crystal  symmetry  system  functional  remark  result
nickel interstitial in amorphous In<sub>2</sub>O<sub>3</sub>  -  charge +2, mean over cells  r²SCAN  a learned potential made the glass  Q<sub>Bader</sub>(Ni) at the saddle point of the migration path 1.05 e; transition-state total magnetic moment for migration 2 μ_B; minimum Ni–neighbour separation at the saddle point of the migration path 1.77 Å; strain energy of the amorphous host at the migration saddle point 3.37 eV
sphalerite ZnSe  -  Ag incorporated on the Zn sublattice, net spin 1 μB at charge 0 and 0 μB at charge -1  DD-r²SCAN  such values missed their lab check  Franck–Condon shift d<sub>FC</sub> in charge state 0, from the geometry of charge state -1 0.15 eV; S<sub>HR</sub> in charge state 0, from the geometry of charge state -1 9.0; effective phonon energy at charge 0, 0/-1 configuration coordinate 13 meV; Franck–Condon shift d<sub>FC</sub> in charge state -1, from the geometry of charge state 0 0.18 eV; S<sub>HR</sub> in charge state -1, from the geometry of charge state 0 10; effective phonon energy at charge -1, 0/-1 configuration coordinate 14 meV
SiMe3(NHSiMe3) adsorbed on hydroxylated wurtzite ZnO(0001), with 5.6 bridging OH per nm²  -  coverage 0.92 per nm², intact  RPBE-D3//r²SCAN+rVV10  not checked against measurements; the slab has an unscreened polarization field; a bond of the surface opens  ΔE<sub>ads</sub> (negative means binding) -1.17 eV
the reaction MoCl5* → MoCl4* + Cl* on Mo(321) precovered with 7.2 CO per nm²  -  1.11 nm² cell  harmonic transition-state theory on optB88-vdW//rev-vdW-DF2  the same calculation in rev-vdW-DF2 missed its lab check on clean surfaces' barriers; the layer rearranges into a higher form than its reference, and a lower one may exist; it may split as it lands; may be too fast, as any rise to the separated fragments isn't counted  log10(k<sub>f</sub>/s⁻¹) at 200 °C 11.0; log10(k<sub>f</sub>/s⁻¹) at 300 °C 11.3; log10(k<sub>f</sub>/s⁻¹) at 400 °C 11.5
InGaZnO<sub>4</sub>  P2/m  Al incorporated on the Zn sublattice paired with Li incorporated on the Zn sublattice, with its cations ordered, net spin 1 μB at charge +1 and 0 μB at charge 0  HISS  such values missed their lab check  vertical emission energy for radiative capture of an electron by the defect in charge state +1 1.62 eV; E<sub>abs</sub> for hole photoemission to the valence band from q = +1 (vertical) 2.43 eV
single layer of Al<sub>2</sub>Se<sub>3</sub> adopting an α-In<sub>2</sub>Se<sub>3</sub>-type lattice  -  relaxed from a polar start, fourfold metal below and sixfold above  HSE06 on r²SCAN+rVV10 geometries  not checked against measurements  theoretical electronic band gap 2.38 eV
one Cs atom on free-standing monolayer 1H-MoS2 with three empty S columns about one ring  -  -  rev-vdW-DF2 on r²SCAN+rVV10 geometries  the same calculation in r2SCAN+rVV10 missed its lab check  binding energy at the most stable site, relative to the free atom (positive = bound) 3.49 eV; relative energy of the permeation transition state (reference: isolated atom) 2.65 eV; energy of the most strongly bound site measured from the adatom state on the pristine sheet -1.64 eV; saddle-point energy for permeation through the sheet, relative to an adatom on the pristine sheet 4.49 eV
H atom transfer from adsorbed SiH<sub>2</sub>Br<sub>2</sub> to the Si-terminated Mo<sub>5</sub>Si<sub>3</sub>(110) surface, leaving SiHBr<sub>2</sub>*  -  -  harmonic transition-state theory on optB88-vdW//rev-vdW-DF2  the same calculation in rev-vdW-DF2 missed its lab check on barriers; it probably has a faster way to split; no saddle was found on the path  log10(k<sub>f</sub>/s⁻¹) at 200 °C 12.9; log10(k<sub>f</sub>/s⁻¹) at 300 °C 13.0; log10(k<sub>f</sub>/s⁻¹) at 400 °C 13.1; 300 °C reverse rate constant per site at unit coverages, log10(k/s⁻¹) 5.9; log10 of the reactive uptake coefficient per gas-surface collision at T = 300 °C 0.0